unimolecular rate theory on ωB97M-V//PBE0-D3(BJ) run on gaseous SiCl2, 10 Pa diluted in 100 Pa N2 (remark: this method missed its lab check on main-group rates) finished: lg(k_upper / s⁻¹) at 100 °C, one-step unimolecular decomposition, sum over channels = -51.5, lg(k_upper / s⁻¹) at 200 °C, one-step unimolecular decomposition, sum over channels = -38.6, lg(k_upper / s⁻¹) at 300 °C, one-step unimolecular decomposition, sum over channels = -30.2, lg(k_upper / s⁻¹) at 400 °C, one-step unimolecular decomposition, sum over channels = -24.3
DFT-HSE06 run on HfZrO4 (Pc), La on Zr's site, polar orthorhombic phase, Hf and Zr in alternate (001) planes, charge +1, spin 1, about C1 symmetry, nucleus: O with 1 O at 2.08 Å, 2 Hf at 2.20 to 2.31 Å and 2 Zr at 2.22 to 2.27 Å, 6.4 Å from the atom with the most spin (remark: a lower, rearranged state exists; the defect's images may have set the spin's place) finished: principal component of A(¹⁷O) with the smallest absolute value = -3.44 MHz, ¹⁷O principal hyperfine coupling constant (middle by magnitude) = -3.69 MHz, principal component of A(¹⁷O) with the largest absolute value = -99.8 MHz, core-polarization contribution to the ¹⁷O isotropic hyperfine coupling constant = 27.5 MHz
r²SCAN+rVV10 run on unsupported (100) thin film of β-phase (C2/m) Ga2O3 with a thickness of 6 cation layers, 12.2 x 3.0 x 5.8 Å reference cell for hkl, uncovered surfaces (remark: not checked against measurements; the k-mesh can miss a band edge) finished: EA (bulk band edge, mean of both faces) = 4.39 eV
DFT-PBEsol run on hydroxylated (-111) surface of monoclinic HfO2 with 2.3 terminal OH/nm² and 2.3 bridging OH/nm², band of the bend of OH bonded to two Hf (the 3rd highest in wavenumber of 4 such; one mode per cell) at the reacting site after the step O-H* + WF6 → O-WF5* + HF, slab model with a cell area of 1.3 nm² (remark: not checked against measurements; the product may have lower forms; less sure, as it couples to atoms that were held) finished: infrared band strength per cell for out-of-plane polarisation = 16 km/mol
optB88-vdW//r²SCAN+rVV10 run on clean (111) facet of Cu, reaction HfCpCl3 → HfCl3* + C5H5* (HfCpCl3 = trichloro(cyclopentadienyl)hafnium) at a full inhibitor layer of aniline (bound by aniline → C6H6N* + ½ H2; 5.4 per nm²), less one molecule per cell,, 1.48 nm² periodic slab model (remark: not checked against measurements) finished: reaction energy with the products still adsorbed, referenced to the separated reactants = 1.57 eV
CCSD(T)//ωB97X-D3(BJ) run on gas-phase dissociative electron attachment e⁻ + nHexNH2 → CH3CH2CH2CH2CH2CH2 + NH2⁻, parent molecule: hexylamine (remark: not checked against measurements) finished: thermochemical threshold Eth(0 K) = 2.88 eV
rev-vdW-DF2 on r²SCAN+rVV10 geometries run on amorphous Si4O5N2, one NO molecule, at one cell's lowest site, centred 2.79 Å from the nearest atom of the undisturbed glass, closest contact N to O 2.72 Å (remark: not checked against measurements; a learned potential made the glass; the search can miss sites where the gas takes an electron or reacts; a structure isn't fully relaxed) finished: E_sol (vs. free gas, < 0 if bound) = -0.15 eV
ωB97M-V/C-PCM//B3LYP-D4 run on Ge-Si bond breaking by F⁻(aq) in SiGe modeled as a GeH(SiH3)F-SiH3 cluster, 3 additional explicit H₂O, etchant at 1 mol L⁻¹, associative reaction path (remark: this method missed its lab check; the change with temperature is unreliable; ωB97M-V's barriers for Ge and SiGe are far above those from measured etch rates) finished: base-10 logarithm of the per-bond Eyring rate in s⁻¹ at 80 °C and an etchant concentration of 1 mol L⁻¹ = -8.9
DFT-PBEsol run on polar o-HfO2 with 6.25% of the cations replaced by Y and 1.56% of the O sites left vacant as compensation, (111) film with εxx = εyy = +1% in the film plane, one quasirandom Hf30Y2O63 supercell, monodomain, index 1 for the long axis, index 3 for the polarization direction relative to fluorite (remark: not checked against measurements) finished: C11 = 340 GPa, C22 = 373 GPa, C33 = 371 GPa, C23 = 121 GPa, C13 = 102 GPa, C12 = 132 GPa
r²SCAN ΔSCF run on amorphous InGaZnO4, O atom (neighbours Zn at 1.85 Å (which has 3 O), Ga at 1.92 Å (4 O), Zn at 2.14 Å (4 O), In at 2.41 Å (6 O); 1.92 Å from the defect) at an O vacancy (charge +2; the missing O was bonded to 1 Ga and 2 Zn; nearest metals Zn at 2.0 Å, Zn at 2.0 Å, Ga at 2.6 Å, Ga at 2.9 Å and In at 3.7 Å) (remark: not checked against measurements; a learned potential made the glass; includes a lasting rearrangement of the glass; without the cell's charged background, about 0.2 eV higher per unit of positive charge) finished: O 1s binding energy relative to the average for oxygen in the defect-free film = 0.25 eV
r²SCAN (VASP) run on cubic indium phosphide (F-43m), H interstitial at the (111) intrinsic stacking fault, defect charge of +1 (remark: not checked against measurements; uncertain by about 0.005 eV from the potential step across the fault) finished: minimum segregation energy over sites in the planar fault, for the side of the polar fault on which the defect has the lower energy, negative if bound to the fault = -0.043 eV
HSE06 on r²SCAN geometries run on a-InGaO (In:Ga = 2:1), O atom (bonded to 1 In and 3 Ga; 3.90 Å from the defect) at an O vacancy (charge 0; the missing O was bonded to 3 In and 1 Ga; nearest metals In at 1.7 Å, In at 2.0 Å, Ga at 2.2 Å, In at 2.7 Å and Ga at 3.3 Å) (remark: such values missed their lab check; a learned potential made the glass; includes a lasting rearrangement of the glass) finished: ¹⁷O C_Q = -2.45 MHz
rev-vdW-DF2//r²SCAN+rVV10 run on a-SiO2 with a surface OH coverage of 4.1 per nm², reaction O-[C2H6ClSi]* + HfCl4 → O-HfCl3* + [C2H6ClSi]Cl at a full inhibitor layer of dichlorodimethylsilane (bound by SiMe2Cl2 + H* → SiC2H6Cl* + HCl; 2.8 per nm²), less one molecule per cell,, 1.45 nm² periodic slab model (remark: not checked against measurements; one patch of a glass that a learned potential made; the slab has a lower form) finished: apparent barrier (transition state vs. separated reactants) = 1.34 eV, surface reaction barrier starting from the adsorbed state = 2.02 eV, reaction energy with the products still adsorbed, referenced to the separated reactants = 0.15 eV, ΔE_rxn (separated reactants → separated products) = 0.00 eV
HSE06 on r²SCAN geometries run on amorphous In-Ga-Zn oxide (In:Ga:Zn = 4:2:3), O atom (neighbours In at 2.05 Å (which has 4 O), In at 2.07 Å (6 O), In at 2.10 Å (5 O); 2.6 Å from the defect) at an O vacancy (charge 0; the missing O was bonded to 1 In, 1 Ga and 1 Zn; nearest metals Ga at 1.5 Å, Zn at 1.6 Å, In at 2.1 Å, In at 3.2 Å and In at 3.4 Å) (remark: such values missed their lab check; a learned potential made the glass) finished: ¹⁷O C_Q = 4.99 MHz, quadrupolar asymmetry parameter ηQ = 0.13
DFT-HSE06 run on hydrogen interstitial near the heterointerface of an amorphous Al2O3 film on amorphous InGaZnO4, depth of 0.1 Å in amorphous Al2O3 from interface 2, 1 O neighbor(s) in charge state +1, 1 Ga neighbor(s) in charge state -1, EF = E_VBM of a-InGaZnO4, referenced to molecular H2 (remark: one site in one model; the H stays a proton, with its electrons on the stack's own atoms; not checked against measurements) finished: formation energy of the 0 charge state = 1.78 eV
PBEsol + Landauer transport run on Co at the (11-21)[1-100] symmetric tilt grain boundary in hcp Ru, substituting for Ru, 4.77 solute atoms per nm² (remark: the same calculation in r2SCAN missed its lab check on pure metals' clean boundaries; what a magnetic solute adds depends strongly on the functional; the functionals differ on the solute's moment; may not be converged) finished: impurity-induced excess boundary resistance (resistance × area) = 0.031 fΩ m², resistance-area product = 0.429 fΩ m², electron reflection coefficient R (mean) = 40.1 %, Landauer–Büttiker conductance per unit area = 0.9363 ×10¹⁵ S/m²
r²SCAN+rVV10 run on wurtzite AlN with Ca on 8.33% of the cation sites and Hf on 8.33% of the cation sites, (0001) film at 0% biaxial strain, one quasi-random Al40Ca4Hf4N48 cell finished: average Bader charge per Al atom = 2.49 e, average Bader charge per Ca atom = 1.43 e, average Bader charge per Hf atom = 2.33 e, average Bader charge per N atom = -2.39 e
DFT-r2SCAN run on amorphous InGaZnO_x (In/Ga/Zn molar ratio 2/1/3), 10 O atoms (those within 4 Å of the defect) at an O vacancy (charge 0; the missing O was bonded to 2 In, 1 Ga and 1 Zn; nearest metals In at 1.9 Å, In at 2.2 Å, Ga at 2.4 Å, Zn at 3.0 Å and Zn at 3.4 Å) (remark: not checked against measurements; a learned potential made the glass; includes a lasting rearrangement of the glass) finished: average initial-state O 1s core-level binding energy shift relative to the same atoms in the defect-free structure = 0.06 eV
DFT-r2SCAN run on amorphous InGaZnO_x (In/Ga/Zn molar ratio 1/3/6), O atom (bonded to 1 Ga and 2 Zn; 3.68 Å from the defect) at interstitial H (charge +1; as a hydroxyl; nearest metals Zn at 2.5 Å, Zn at 2.7 Å, In at 2.7 Å, Zn at 2.7 Å and Ga at 2.8 Å) (remark: not checked against measurements; a learned potential made the glass; includes a lasting rearrangement of the glass; without the cell's charged background, about 0.2 eV higher per unit of positive charge; with the core hole its sign may differ) finished: ΔEB(O 1s, initial state) with respect to the pristine-film O average = -0.47 eV, initial-state O 1s core-level shift (CLS) from the same atom's binding energy in the pristine structure = 0.11 eV
RPBE//rev-vdW-DF2 run on the reaction CH3OH* → CH3O* + H* on Rh(111) precovered with 3.0 CH2CHCH2 per nm², 1.01 nm² cell (remark: any barrier to entering the layer is left out) finished: apparent activation energy relative to the gas-phase reactant = 1.21 eV
LDA on r²SCAN+rVV10 geometries run on Sr_Al substitutional defect at the 180° DW on (10-10) in wz-AlN, IDB* boundary (zigzag), defect carrying charge -1, sheet density of one defect per 93 Å² (remark: not checked against measurements; uncorrected for its images' field, which can attract the wall) finished: magnitude of the defect energy difference between the two domains = 0.000 eV
r²SCAN+rVV10 run on HfI4 adsorbed at the hydroxylated (001) surface of anatase TiO2, with a terminal OH density of 4.7 nm⁻², associative (non-dissociative) adsorption at 0.78 nm⁻² (remark: not checked against measurements; the real surface's reconstruction is left out) finished: E_ads (negative for stable adsorption) = -1.60 eV
rev-vdW-DF2 run on Sc/Si-terminated ScSi(010) surface with a layer of adsorbed NH2 (lattice parameters c < a < b), periodic surface cell of 1.16 square nanometres (remark: not checked against measurements; the surface itself rearranges) finished: average formation energy per adsorbate with respect to NH3 and H2 gases, 8.6 adsorbates/nm² = -0.99 eV, average formation energy per adsorbate with respect to NH3 and H2 gases, 10.3 adsorbates/nm² = -0.86 eV
HSE06 + Boltzmann transport with a constant mean free path run on orthorhombic AlPtCa (Pnma), r2SCAN-optimized geometry with lattice parameters b < a < c (remark: not checked against measurements) finished: three-axis-averaged transverse orbital Δρ/ρ(0) at Bℓ = 100 T nm (ℓ the mean free path) = 3.2 %, three-axis-averaged transverse orbital Δρ/ρ(0) at Bℓ = 1000 T nm (ℓ the mean free path) = 74 %, longitudinal orbital MR ratio [ρ(B) − ρ(0)]/ρ(0) at Bℓ = 100 T nm, three-axis mean = 1.7 %, longitudinal orbital MR ratio [ρ(B) − ρ(0)]/ρ(0) at Bℓ = 1000 T nm, three-axis mean = 31 %